Computed values

Formula & Symmetry & Functional & Result \\
\hline
hollandite TiO$_2$ & I4/m & r2SCAN & electron self-trapping energy 0.25 eV; electron polaron level depth (E$_{CBM}$ − ε$_{pol}$) 0.91 eV; Ti-centered electron polaron level depth 0.91 eV \\
Li2Zr3Ta2C4N2 & P-3m1 & r2SCAN & net magnetization 0.00 Bohr magnetons per atom \\